[LDA] Mg4In3(0001) in P63/m, no. 176, 13.2 Å film: electron work function = 3.6 eV
[MS-PBEl] RuCo2PtAl4 in C2/m, no. 12, point defect Ni_Co, 1 in 8 (remark: doubtful: it includes the strain energy of another functional's geometry): substitutional energy = 0.0 eV
[PBEsol] Mg2LaAs2, (10-11) film, about 10 Å thick (on the ordered crystal's own axes), with Sb for the outermost As: electron work function = 4.5 eV
[HISS] Sr2Ag2Ga(100) in C2/c, no. 15, 10.0 Å film (remark: doubtful: it includes the strain energy of another functional's geometry): surface energy per unit area = 0.5 J m-2